Calculated properties

amorphous InGaZnO4 with a low mass density of 5.53 g cm⁻³, O atom (bonded to 2 In and 1 Ga; 3.03 Å from the defect) at interstitial H (charge -1; as a hydroxyl; nearest metals Zn at 2.4 Å, In at 2.5 Å, In at 2.5 Å, In at 2.6 Å and Ga at 2.9 Å); DFT (r2SCAN) (remark: not checked against measurements; a learned potential made the glass; it may ionize in a larger cell; metals trap two of the electrons, and in HSE06 such forms are almost never as stable as charge +1; without the cell's charged background, about 0.2 eV higher per unit of positive charge; with the core hole its sign may differ); initial-state ΔBE(O 1s) vs. the O mean in the defect-free film 0.32 eV; O 1s binding energy shift in the initial-state approximation, relative to the same atom without the defect 0.14 eV
3C-silicon carbide (space group F-43m), interstitial Fe atom (Fe_i), 1×10^20 uncharged defects per cm³, each with 2 unpaired electrons; HSE06 (partly with r2SCAN force constants) + T-matrix and Boltzmann transport (remark: the same calculation in r2SCAN missed its lab check; leaves out scattering by the defect's spin or reorientation; may not be converged in the phonon mesh; from a small supercell, whose images affect the defect strongly); relative decrease in lattice thermal conductivity κL at 300 K 63 %; added lattice thermal resistivity Δ(1/κL) at 300 K 3.2 m K/kW
AlClF2 adsorbed on Al/Ir-terminated IrAl(110); RPBE//rev-vdW-DF2 (remark: the same calculation in rev-vdW-DF2 missed its lab check); adsorption energy (negative values indicate binding) -1.48 eV; ΔE_form (ref. Al(s), HCl(g), HF(g), H2(g)) -4.79 eV
InP(110) surface carrying 1.4 adsorbed fluorine atoms per nm², with no adsorbates beforehand, removal of one surface atom as InF(g), cell area 1.47 nm²; rev-vdW-DF2//r2SCAN+rVV10 (remark: not checked against measurements; an upper bound); ΔE_rem (minimum over sites found, any ligands supplied by the surface) 1.99 eV
otherwise clean Si(001)-2×1, reaction H* + H* → H2(g) (recombinative desorption) at neighbouring atoms of two dimers in one row (Si-H and Si-H), 2.36 nm² cell; r2SCAN+rVV10 (remark: this method missed its lab check on barriers; a bare dimer is flat rather than buckled in some state; the reference surface relaxed to a lower form); energy barrier 2.26 eV; reverse barrier from the adsorbed products 0.13 eV
the reaction CH2C* → CHC* + H* on Mo(110); optB88-vdW//rev-vdW-DF2 (remark: the same calculation in rev-vdW-DF2 missed its lab check; the saddle is mainly another motion than the bond's breaking); activation energy from the adsorbed reactant 0.13 eV
gas-phase reaction Mo(NEt2)5 → MoH(NEt2)4 + EtN=CHMe; PBE0-D3(BJ) (remark: not checked against measurements); enthalpy of activation, ΔH‡, at T = 298 K for one step 168.2 kJ mol⁻¹; single-step entropy of the transition state relative to the reactants at 298 K and 1 bar 6 J/(mol K)
Ru(chd)(CO)3 adsorbed on Al-terminated RuAl(100) precovered with 4.3 C2H5 per nm², 1.61 nm² cell, chd: 1,3-cyclohexadiene; rev-vdW-DF2 (remark: this method missed its lab check on clean surfaces); adsorption energy (negative values indicate binding) -0.66 eV; E_ads − E_ads(clean surface), positive if weaker 0.59 eV